## triclinic Sn5Ge2Si5 (P1, triclinic), thallium dopant on a tin site (site 1 of 5), sublattice concentration 1/10
DFT-PBEsol results
energy of substitution: 0.82 eV

## Ni (Fm-3m), neutral Ni vacancy, 27-atom cell, from the pure elements
PET-OMat-S (machine-learned potential) results
defect formation energy: 1.57 eV
experiment: Ni (fcc, Fm-3m): vacancy formation energy 1.78 eV